Q: What does DFT (r2SCAN) give for tetragonal BTO (remark: doubtful: it includes the strain energy of another functional's geometry)?
A: The ΔE (vs. Amm2 phase) is 0.41 meV per atom.

Q: What does MACE-MPA-0+D3(BJ) (machine-learned potential) give for Pb2ZrTiO6 (space group R3m)?
A: The ΔE (vs. Amm2 phase) is -0.47 meV per atom.

Task: estimate the PET-MAD-S 1.6 (machine-learned potential) result for MoRu (space group P-6m2, No. 187).
Answer: ΔE (vs. Amm2 phase) -98.97 meV per atom

Task: estimate the PBEsol+U result for KLaTi2O6 (space group Fm-3m, No. 225) (remark: doubtful: it includes the strain energy of another functional's geometry).
Answer: ΔE (vs. Amm2 phase) 56.54 meV per atom